First-principles data

According to DFT-PBEsol, NbRu [P4/mmm] (uniaxial [110] strain of +0.5%) has a softest optical mode frequency at q = 0 (negative if unstable) of 138.1 1/cm. At the DFT-PBEsol level, a sheet of TiSSe (+3% biaxial strain in its plane) shows a softest optical mode frequency at q = 0 (negative if unstable) of 125.1 1/cm. At the GFN1-xTB (tight binding) level, wurtzite boron nitride (+0.75% isotropic strain within the (0001) plane) shows a softest optical mode frequency at q = 0 (negative if unstable) of 454.2 1/cm. At the DFT-PBE level, gamma-Si3N4 [Fd-3m] (+1% biaxial strain in the (001) plane) shows a softest optical mode frequency at q = 0 (negative if unstable) of 291.8 1/cm, an average electronic part of the relative permittivity of 5.339, a zero-frequency electronic refractive index (directional average) of 2.311 and an optical anisotropy Δn (n_e − n_o) of -0.016. Measurements on unstrained Si3N4 (amorphous) find an electronic permittivity of 4.2. Measurements on unstrained Si3N4 (amorphous, noncrystalline) find a refractive index of 2.066 (at 413.3 nm). At the DFT-PBE level, B2AlP2As [P3m1] (uniaxial [0001] strain of +1.2%) shows a softest optical mode frequency at q = 0 (negative if unstable) of 104.4 1/cm. At the MACE-MPA-0 (machine-learned potential) level, Ag3Zn3Ga2 [Amm2] shows a softest optical mode frequency at q = 0 (negative if unstable) of 52.38 1/cm. At the PET-OMat-S (machine-learned potential) level, CoNi3Ge2Si2 [Pm] shows a softest optical mode frequency at q = 0 (negative if unstable) of 125.2 1/cm. According to SevenNet-0 (machine-learned potential), Al2GaBNSb3 [Amm2] has a softest optical mode frequency at q = 0 (negative if unstable) of 56.91 1/cm. At the PET-OMat-S (machine-learned potential) level, ordered Si0.5Ge0.5 [P-3m1] (-2.4% isotropic strain within the (0001) plane) shows a softest optical mode frequency at q = 0 (negative if unstable) of 55.19 1/cm. At the PET-OMat-S+D3(BJ) (machine-learned potential) level, zinc germanium nitride [P3m1] shows a softest optical mode frequency at q = 0 (negative if unstable) of 120.1 1/cm. According to PET-OMAD-S (machine-learned potential), ordered HgS0.5Se0.5 [P3m1] has a softest optical mode frequency at q = 0 (negative if unstable) of 20.22 1/cm. At the Tersoff (force field) level, ordered Ge0.375Si0.625 [Pmm2] (+1.5% isotropic strain within the (001) plane) shows a softest optical mode frequency at q = 0 (negative if unstable) of 123.3 1/cm. At the DFT (LDA) level, CdCl2-type NiCl2 [R-3m] (+2% biaxial strain in the (0001) plane) shows a softest optical mode frequency at q = 0 (negative if unstable) of 183.9 1/cm. According to SevenNet-l3i5 (machine-learned potential), La3FeO6 [P3m1] has a softest optical mode frequency at q = 0 (negative if unstable) of -106.6 1/cm. According to DFT-PBEsol, Pd2AgLi [Fm-3m] (keeping the Pd2AgCu lattice) has a softest optical mode frequency at q = 0 (negative if unstable) of 134.7 1/cm. According to DFT-PBEsol, LuNi2Si2 [I4/mmm] has a softest optical mode frequency at q = 0 (negative if unstable) of 139.5 1/cm.